First-principles data

| Formula | Space group | Theory | B0 [GPa] |
|---|---|---|---|
| Ti2Co3Sn2 | R3m, #160 | r2SCAN meta-GGA | 150 |
| CaMgGe | P4/nmm | r2SCAN meta-GGA | 50 |